DFT results

## Si0.5Ge0.5(100)-(2×1), with one H on each dimer atom, etch step (*Si)SiH3 + *Ge-H → *Si + *Ge + SiH4(g) (SiH4 leaving, with a neighbour's H; once the site has reacted with 2 H2), at the Si that starts bonded to H at 1.48, H at 1.48, H at 1.49 and Si at 2.35 Å, whose 2.35 Å bond breaks, 1.22 nm² cell
r2SCAN+rVV10 results
remark: one random arrangement of the alloy; so low a frequency is only rough
TS imaginary frequency (lower bound): 193 cm⁻¹

## bare W(110) slab, reaction C5H13O2Si* + H2O → C5H14O2Si + OH* at a full inhibitor layer of trimethoxy(propyl)silane (bound by Si(nPr)(OMe)3 → SiC5H13O2* + CH2O* + ½ H2; 2.0 per nm²), slab cell with a surface area of 1.48 nm²
r2SCAN+rVV10 results
remark: the reference surface relaxed to a lower form
lower limit of the transition-state imaginary frequency: 1188 cm⁻¹
ZPE correction to the transition-state energy, relative to the separated reactants: -0.07 eV

## Ge(111), with one H on each top Ge atom, etch step (*Ge)3GeH + H2O(g) + NH3(g) → (*Ge)3Ge(OH) + H2(g) + NH3(g) (H2O replacing H, with NH3 as the proton's relay), 1.25 nm² cell
r2SCAN+rVV10 results
TS imaginary frequency (lower bound): 549 cm⁻¹

## α-quartz SiO2(0001) with 9.7 geminal silanols per nm², etch step (*O)2SiF2 + PF3(g) → (*O)SiF3 + *OPF2 (PF3 breaking the Si-O back bond), 1.44 nm² cell
r2SCAN+rVV10 results
remark: so low a frequency is only rough
TS imaginary frequency (lower bound): 119 cm⁻¹

## Si(100)-(2×1), with one NH2 and one H on each dimer, and every NH2 on the same side of the row, etch step (*Si)2(*SiH)Si(NH2) + HCl(g) → (*Si)2(*SiH)SiCl + NH3(g) (HCl replacing NH2), 1.18 nm² cell
r2SCAN+rVV10 results
remark: the saddle covers only a later part of the step; so low a frequency is only rough
TS imaginary frequency (lower bound): 132 cm⁻¹

## amorphous Si₃N₄ functionalized with NH₂ (4.3/nm²) and NH (4.3/nm²), etch step (*N)2(*NH)SiF + H2O(g) → (*N)(*NH)SiF(OH) + *NH (H2O breaking the Si-N back bond (to *N)), reacting Si: initial d(Si-F) = 1.61 Å, d(Si-N) = 1.70, 1.78, 1.82 Å, 1.82 Å bond broken, 1.16 nm² supercell
r2SCAN+rVV10 results
remark: one patch of a glass that a learned potential made; one site of one small amorphous model; the surface is metastable, as it has a lower form; so low a frequency is only rough
TS imaginary frequency (lower bound): 157 cm⁻¹

## a-MoO₃ with 4.1 OH/nm² (Mo native oxide model), reaction Ru(C6H6)(chd) → C12H13Ru* + H* (by C-H scission; Ru(C6H6)(chd) = (benzene)(1,3-cyclohexadiene)ruthenium), slab cell with a surface area of 1.46 nm²
r2SCAN+rVV10 results
remark: its electronic state is in doubt; one patch of a glass that a learned potential made
lower limit of the transition-state imaginary frequency: 1283 cm⁻¹

## amorphous Si₂N₂O with 1.7 × 10¹⁴ NH₂/cm², 3.4 × 10¹⁴ OH/cm² and 3.4 × 10¹⁴ NH/cm², etch step (*NH)2(*O)Si(OH) + HF(g) + NH3(g) → (*NH)2(*O)SiF + H2O(g) + NH3(g) (HF replacing OH, with NH3 as the proton's relay), 1.18 nm² slab cell, reaction at the Si with starting bonds of 1.62 and 1.66 Å to O and 1.70 and 1.73 Å to N, of which the 1.62 Å one is cleaved
r2SCAN+rVV10 results
remark: one patch of a glass that a learned potential made; one site of one small amorphous model; the saddle covers only a later part of the step; the surface is metastable, as it has a lower form; so low a frequency is only rough
TS imaginary frequency (lower bound): 37 cm⁻¹

## hydroxylated monoclinic HfO2(-111), with 2.3 terminal OH, 2.3 bridging OH and 2.3 H2O per nm², reaction O-H* + SiMe3(NMe2) → O-SiMe3* + HNMe2 (first ligand exchange), lateral cell size 1.31 nm²
r2SCAN+rVV10 results
remark: so low a frequency is only rough
TS imaginary frequency (lower bound): 85 cm⁻¹

## clean (110) InP, reaction Al(CH3)3(g) → Al(CH3)2* + CH3* (dissociative adsorption; Al(CH3)2 goes to the P atom and CH3 to the In atom) at two bonded surface atoms (bare In and bare P), lateral cell size 1.47 nm²
r2SCAN+rVV10 results
remark: so low a frequency is only rough
TS imaginary frequency (lower bound): 60 cm⁻¹

## clean (100) surface of TiN, reaction C5H13O2Si* + H2 → C5H14O2Si + H* at a full inhibitor layer of trimethoxy(propyl)silane (bound by Si(nPr)(OMe)3 → SiC5H13O2* + CH3O*; 1.7 per nm²), slab cell with a surface area of 1.78 nm²
r2SCAN+rVV10 results
lower limit of the transition-state imaginary frequency: 1204 cm⁻¹
ZPE correction to the transition-state energy, relative to the separated reactants: 0.01 eV

## clean amorphous InGaZnO₄ surface, reaction MoO2Cl2 → MoO2Cl* + Cl* (dissociative adsorption), lateral cell size 1.16 nm²
r2SCAN+rVV10 results
remark: one patch of a glass that a learned potential made; so low a frequency is only rough
TS imaginary frequency (lower bound): 70 cm⁻¹

## hydroxylated anatase TiO2(001), with 4.7 terminal OH per nm², etch step *Ti + *OH + HF(g) + H2O(g) → *Ti-F + H2O(g) + H2O(g) (HF turning OH into H2O, with H2O as the proton's relay), 1.28 nm² cell
r2SCAN+rVV10 results
lower bound on the magnitude of the transition-state imaginary frequency: 51 cm⁻¹